{"compound": "Ge2Al2Te5", "space_group": "P-3m1", "method": "rev-vdW-DF2", "energy of formation [eV per atom]": -0.25}
{"compound": "BaF6GaNa", "space_group": "P312, #149", "method": "r2SCAN+D3(BJ)", "theoretical smallest direct gap [eV]": 6.755}
{"compound": "27R-silicon carbide", "system": "+2.4% uniaxial strain along [1-100]", "method": "DFT-PBEsol", "energy relative to the unstrained cell [meV/atom]": 8.290, "uniaxial stress, positive in tension [GPa]": 10.88}
{"compound": "MoReS8V2", "system": "nanosheet, +1.5% uniaxial strain in its plane, at right angles to a shortest lattice vector", "method": "DFT-PBE", "transverse strain in the plane [%]": -0.328}
{"compound": "Li2Ba2PAs", "space_group": "Pmm2", "method": "DFT-PBE", "transverse speed of sound in a polycrystal [km/s]": 2.400, "elastic Debye temperature [K]": 265.1}
{"compound": "O6SnSrZr2", "space_group": "P4/mmm, #123", "method": "DFT-PBE", "theoretical band gap [eV]": 2.93}
{"compound": "LaTiO2S", "space_group": "P4/mmm", "method": "DFT-PBE", "volume [Å³ per atom]": 15.4}
{"compound": "ordered Cd0.25Zn0.75O", "space_group": "Amm2, #38", "method": "SevenNet-l3i5 (machine-learned potential)", "remark": "without LO-TO splitting", "top optical phonon [cm⁻¹]": 542}
{"compound": "Ba2ClP", "space_group": "R-3m, #166", "system": "-0.8% uniaxial strain along [11-20]", "method": "DFT-PBEsol", "remark": "without LO-TO splitting", "top optical phonon [cm⁻¹]": 224}
{"compound": "ordered PbS0.25Se0.25Te0.5", "space_group": "C2/m, #12", "system": "-1.5% uniaxial strain along [100]", "method": "rev-vdW-DF2", "energy relative to the unstrained cell [meV/atom]": 0.968, "uniaxial stress, positive in tension [GPa]": -0.635}
{"compound": "CuGdO4Sr", "space_group": "I4mm, #107", "method": "HSEsol", "theoretical band gap [eV]": 0.00}
{"compound": "barium oxide", "space_group": "Fm-3m, #225", "system": "on the lattice of SrO", "observed": "unstrained BaO (cubic, Fm-3m): band gap = 3.8 eV (300 K)", "method": "GLLB-SC", "theoretical band gap [eV]": 3.24}